Computed values

tetragonal LaIr2Ge2 (P4/nmm, #129), neutral Ge vacancy (V_{Ge}) (5-fold site), 30-atom cell, μ_i = μ_i(pure element) by GGA-PBEsol -> formation energy 3.70 eV
tetragonal V5CoPt4 (P4/mmm, #123) by SevenNet-0 (machine-learned potential) -> atomic volume 13.7 A^3/atom
monoclinic SrAgO2 (C2/m, #12), Au incorporated on the Ag sublattice (Au_{Ag}) (10-fold site), 1 out of 6 by r²SCAN -> length of lattice vector a 7.168 Å, b-axis length 9.628 Å, lattice parameter c 3.589 Å, avg. dopant–NN distance (2 neighbors) 2.022 Å, volumetric strain based on volume per atom 0.469 %
tetragonal NiCr2Te4 (I41/amd, #141), Ge incorporated on the Cr sublattice (Ge_{Cr}), 1 out of 8 by v2-sregTM -> average DOS within approximately ±0.4 eV of the Fermi level 0.520 states/eV per atom, electron spin polarization in an energy window around E_F 22.20 %, net magnetic moment of the simulation cell (spin only) 16.43 μ_B, max. atomic spin moment m_s 2.875 μ_B